Within GFN1-xTB (tight binding), a lithium dopant on a titanium site in NiAs-type titanium monoselenide (space group P6_3/mmc) (1/18 substitution) is found to have a density of states within about 0.4 eV of the Fermi level of 3.596 states/eV per atom.
Sn2GeC (space group P-4m2) was studied in WC, where its density of states within about 0.4 eV of the Fermi level equals 0.191 states/eV per atom.
Zr2V3Mn (space group R-3m) was studied in HSE06, where its density of states within about 0.4 eV of the Fermi level equals 0.794 states/eV per atom.
tetragonal Pt3Al (space group P4/mbm) was studied in BLYP, where its density of states within about 0.4 eV of the Fermi level equals 0.546 states/eV per atom.